Simulation summary

InGaZnO₄ quenched into the amorphous state at 270 K ps⁻¹, H atom (neighbours Ga at 1.52 Å (which has 3 O); nearest O at 2.22 and 2.57 Å) at interstitial H (charge -1; as H on metal; nearest metals Ga at 1.5 Å, Zn at 2.5 Å, In at 2.6 Å, Zn at 2.9 Å and In at 3.3 Å) / LAK on r²SCAN geometries (remark: such values missed their lab check, which had only other elements; a learned potential made the glass; usually not the lowest form at this charge) / C_Q(²H): 0.087 MHz / EFG tensor asymmetry: 0.07
amorphous indium-gallium oxide (2:1 In:Ga), O atom (bonded to 3 In and 1 Ga; 3.30 Å from the defect) at interstitial H (charge -1; as a hydroxyl; nearest metals Ga at 2.4 Å, In at 2.6 Å, In at 2.6 Å, Ga at 2.8 Å and In at 2.9 Å) / DFT (r2SCAN) (remark: not checked against measurements; a learned potential made the glass; metals trap two of the electrons, and in HSE06 such forms are almost never as stable as charge +1; without the cell's charged background, about 0.2 eV higher per unit of positive charge; with the core hole its sign may differ) / ΔE_B(O 1s, initial state) with respect to the pristine-film O average: 0.48 eV / initial-state O 1s core-level binding energy shift relative to the same atom in the defect-free structure: 0.20 eV
gas-phase reaction Te(iBu)2 → TeH(iBu) + Me2C=CH2 / r²SCAN-D4//PBE0-D3(BJ) (remark: not checked against measurements) / heat of reaction at 298 K (ΔH, negative if exothermic): 77.6 kJ mol⁻¹
AB-type thermal ALD process for Ir on Ir(111) (A = [Ir(chd)(EtCp)], B = CH₃CH₂OH), doses: 10 Pa for 2 s then 100 Pa for 10 s, with 5 s purges, chd: 1,3-cyclohexadiene / a mean-field microkinetic model on optB88-vdW//rev-vdW-DF2 (worse than guessing on published processes) (remark: this model missed its lab check; the model has no sink for the precursor's carbon, so any that stays limits growth; no growth of Ir, with solid C favoured; that may be false, as this functional puts deposition too far uphill) / net Ir loading per cycle at T = 200 °C: 0.00 atoms/nm² / net Ir loading per cycle at T = 300 °C: 0.00 atoms/nm² / net Ir loading per cycle at T = 400 °C: 0.00 atoms/nm²
rutile tin dioxide, V_Sn-mediated Si_Sn diffusion, path: the lowest for long-range travel along one line, charge -4 / DFT (r2SCAN) (remark: a rival form or path lies close; not checked against measurements) / activation energy for migration under hydrostatic strain, volume change -1.5%: 2.439 eV / activation energy for migration under hydrostatic strain, volume change +1.5%: 2.300 eV / hopping barrier for (001) biaxial strain of -2%: 2.814 eV / hopping barrier for (001) biaxial strain of +2%: 1.940 eV / activation energy for migration in the most favorable orientation, uniaxially stressed along [100] to -1% strain: 2.412 eV / activation energy for migration in the most favorable orientation, uniaxially stressed along [100] to +1% strain: 2.324 eV
surface decomposition of SiCl₃N(CH₃)₂* to SiCl₂N(CH₃)₂* + Cl* on the Si termination of TiSi₂(111) in the C54 phase / harmonic transition-state theory on r²SCAN+rVV10//rev-vdW-DF2 (remark: the same calculation in rev-vdW-DF2 missed its lab check on barriers) / log10(k_1/s⁻¹), forward step, T = 200 °C: 2.6 / log10(k_1/s⁻¹), forward step, T = 300 °C: 4.3 / log10(k_1/s⁻¹), forward step, T = 400 °C: 5.5 / log10 k_b (s⁻¹ per site, unit coverages) at 300 °C: -1.6 / log10 of the reactive sticking probability at 300 °C: -7.9
shorted parallel-plate capacitor made of (0001)-oriented WZ Al₀.₇₅Y₀.₂₅N and (111)-oriented, silicon-terminated NiSi₂ electrodes, 8 cation planes thick, ordered alloy with zigzag chains of the rarer cation, fluorite-type NiSi2 strained to fit the film, abrupt single-domain model, planes counted from the interface that the polarization points away from / r²SCAN+rVV10 (remark: not checked against measurements) / Fermi-level density of states of cation layer 1: 0.0082 per eV per cation / Fermi-level density of states of cation layer 2: 0.0035 per eV per cation / Fermi-level density of states of cation layer 3: 0.00028 per eV per cation / Fermi-level density of states of cation layer 4: 9e-05 per eV per cation / Fermi-level density of states of cation layer 5: 4.3e-05 per eV per cation / Fermi-level density of states of cation layer 6: 0.00027 per eV per cation
fluorinated MgO(111), with 13.1 bridging F per nm², recoil ejection of MgF from the surface, kick along the outward normal to the group MgF as a whole with ligands that it shared with its neighbours, which has 3 Mg-O, 2 Mg-F and 2 F-Mg bonds to the surface and whose Mg lies 0.96 Å below the highest atom, 0.91 nm² cell at 0 K / RPBE on r²SCAN geometries (remark: not checked against measurements) / rigid separation energy of neutral MgF from the surface (no atoms relaxed): 9.05 eV
decomposition of MoO₂Cl₂* into MoOCl₂* and O* over the Mo/Si-terminated (110) facet of MoSi₂ in its tetragonal phase / r²SCAN+rVV10//rev-vdW-DF2 (remark: the same calculation in rev-vdW-DF2 missed its lab check; it probably has a faster way to split) / activation energy (E_a) relative to the adsorbed reactant state: 0.31 eV / transition-state energy referenced to the vapour-phase reactant: -3.62 eV
Ru(0001) (clean surface), reaction Mo(PhEt)2 → C16H19Mo* + H* (by C-H scission; Mo(PhEt)2 = bis(ethylbenzene)molybdenum), in-plane cell area 1.01 nm², pressure of the gas 10 Pa / transition-state theory on rev-vdW-DF2//r²SCAN+rVV10 (remark: this method missed its lab check on sticking probabilities; crowded by its periodic images; the adsorbed molecule has a nearly broken bond) / Arrhenius activation energy referenced to the adsorbed state at 250 °C: 0.23 eV / log10 of the surface reaction rate constant relative to the adsorbed state, k in s⁻¹, T = 250 °C: 12.2
initially clean wurtzite ZnO(101̄0) surface after adsorption of 4.5 HF molecules per nm², reaction HF(g) → HF(surface, split or whole), in-plane supercell area: 1.34 nm2 / rev-vdW-DF2//r²SCAN+rVV10 (remark: not checked against measurements; a rebuilt layer, which a real surface needn't reach) / average reaction energy from zero to this coverage: -1.47 eV / mean energy change of the reaction on going from 3.0 nm⁻² to this coverage: -1.31 eV
gas-phase dissociative ionization e⁻ + WF5(OSiMe3) → WF5 + OSiMe3⁺ (rearranged) + 2 e⁻ / B2GP-PLYP-D3(BJ)//ωB97X-D3(BJ) (remark: not checked against measurements) / minimum energy thermochemically required for the reaction at 0 K: 10.84 eV
the reaction Cu(acac)2* → Cu(CH3C(O)CHC(CH2)O)(acac)* + H* on Al-terminated θ-CuAl2(001) precovered with 5.5 C2H5 per nm², 1.83 nm² cell, acac: acetylacetonate / r²SCAN+rVV10//rev-vdW-DF2 (remark: the same calculation in rev-vdW-DF2 missed its lab check on clean surfaces' barriers; the surface itself rearranges; the layer rearranges into a higher form than its reference, and a lower one may exist) / transition-state energy referenced to the vapour-phase reactant: 0.28 eV
reaction MoCp(CO)2(NO)* → MoCp(CO)(NO)* + CO* on Mo(321) precovered with 1.8 (Cp) per nm², periodic surface cell of 1.67 square nanometres / rev-vdW-DF2 / breaking Mo-C bond distance at the TS: 2.79 Å / magnitude of the imaginary frequency at the transition state in the rigid-slab approximation: 125 cm^-1 / net QTAIM charge on the adsorbate in the transition state: -3.37 e / ZPE correction to E_a,fwd: 0.00 eV
1,3-dimethylimidazol-2-ylidene adsorbed on TiN(111), with a full layer of O in the places of the next N, and H on one O in three, adsorbed without dissociation, 1.08/nm² / rev-vdW-DF2 (remark: the search probably missed a loosely bound state; an idealized termination; at best metastable, as a reacted form is lower in r2SCAN+rVV10; a bond of the surface opens) / shortest interfacial C-O bond, adsorbate C to substrate O: 1.28 Å
Si0.5Ge0.5(100)-(2×1), with one H on each dimer atom versus amorphous HfO2 with 6.7 OH per nm², initial uptake of tetrakis(dimethylamido)hafnium after the inhibitor butanethiol (100 Pa; a layer with a one-molecule gap in each cell wherever it stays), precursor at 10 Pa / transition-state theory on HSE06-D3(BJ)//r²SCAN+rVV10 (no better than guessing on published processes) (remark: r2SCAN+rVV10 missed its lab check on sticking probabilities; first steps on ideal surfaces, not a film's selectivity; one patch of a glass that a learned potential made; the limits are for a further step that takes 1 s or no time; this approach missed its lab check on selectivity; uptake on H-terminated SiGe may be too low; uptake on HfO2 is rough) / lower bound on log10 of the ratio of the uptake rate on H-terminated SiGe to that on HfO₂ at 350 °C: -3.1 / upper bound on the base-10 logarithm of the ratio of the uptake rate on hydrogen-passivated SiGe to that on HfO₂ at 350 °C: -1.7
Al in place of one Si atom in the top plane of the Si-terminated NiSi2(111) surface / r²SCAN+rVV10 on rescaled rev-vdW-DF2 geometries (remark: the same calculation in rev-vdW-DF2 missed its lab check on pure metals) / Al_Si defect formation energy with chemical potentials from solid Al and solid Si: -0.29 eV / E_seg (vs. equivalent site 4.6 Å deep, negative when this site is preferred): 0.56 eV
amorphous indium-gallium oxide (3:1 In:Ga), Ga atom (bonded to 4 O; 3.29 Å from the defect) at interstitial H (charge +1; as a hydroxyl; nearest metals In at 2.6 Å, In at 2.7 Å, In at 2.8 Å, In at 2.9 Å and In at 3.0 Å) / HSE06 on r²SCAN geometries (remark: such values missed their lab check; a learned potential made the glass; includes a lasting rearrangement of the glass; the sign means little, as η is near 1) / nuclear quadrupole coupling constant C_Q of ⁷¹Ga: 20.7 MHz
amorphous Al₂O₃ with 7.2 OH/nm², reaction [C2H3O2]* + AlMe3 → Me* + [C2H3O2]AlMe2* (AlMe3 = trimethylaluminium) at a full inhibitor layer of acetic acid (bound by AcOH + OH* → C2H3O2* + H2O; 5.4 per nm²), in-plane cell area 1.11 nm², pressure of the gas 10 Pa / transition-state theory on r²SCAN+rVV10 (remark: not checked against measurements; from a constrained structure, not a true saddle; one patch of a glass that a learned potential made; the reference layer relaxed to a lower form; the slab has a lower form; with estimated vibrations) / base-10 logarithm of the Arrhenius A factor for reaction from the adsorbed precursor state in s⁻¹ at 250 °C: 13.1 / log10 of the surface reaction rate constant relative to the adsorbed state, k in s⁻¹, T = 250 °C: -6.1
W(110) (clean surface), reaction Ta(NMe2)5 → Ta(NMe2)4* + NMe2* (Ta(NMe2)5 = pentakis(dimethylamido)tantalum) at a full inhibitor layer of acetylacetone (enol) (bound by Hacac → C5H7O2* + ½ H2; 2.7 per nm²), less one molecule per cell,, in-plane cell area 1.48 nm², pressure of the gas 10 Pa / transition-state theory on rev-vdW-DF2//r²SCAN+rVV10 (remark: not checked against measurements; with estimated vibrations) / Arrhenius activation energy referenced to the adsorbed state at 250 °C: 1.29 eV / log10 of the surface reaction rate constant relative to the adsorbed state, k in s⁻¹, T = 250 °C: -2.9 / log10 of the gross forward rate per site in s⁻¹ at 250 °C, not corrected for the reverse reaction: -10.8
the reaction Ta(CH3)F4* + H* → TaF4* + CH4* on Al-terminated Al3Ta(110) / rev-vdW-DF2 (remark: this method puts whole depositions too far uphill) / reaction energy at infinite separation of the adsorbed species: -0.66 eV
polar orthorhombic (Pca21) HfO2 with Ta on 12.5% of the cation sites and compensating vacancies on 3.12% of the cation sites, stress-free, one quasi-random Hf27Ta4O64 cell / r²SCAN+rVV10 (remark: not checked against measurements) / unit-cell parameter a: 5.216 Å / b-axis length: 4.993 Å / unit-cell edge c: 5.034 Å
reaction SiOCH(CH2N(CH3)2)(CH3)* → dmap* + Si* on Ni(111), dmap: 1-dimethylamino-2-propoxide / RPBE//rev-vdW-DF2 (remark: not checked against measurements) / reaction energy at infinite separation of the adsorbed species: 0.80 eV
an extra Zr atom in amorphous TaN, relaxed from the largest voids, mean over sites / DFT (r2SCAN) (remark: this method missed its lab check; a learned potential made the glass; single hops understate the barrier to diffusion) / lowest single-hop migration barrier: 2.62 eV / solution energy at the transition state of the lowest-barrier hop (bulk Zr reference): 1.50 eV